Compound & Symmetry & Functional & Remark & Hole eff. mass (directional harmonic avg.) [m_e] \\
\hline
Hg3BeTeS3 & R3m, rhombohedral & SOGGA & doubtful & 0.840 \\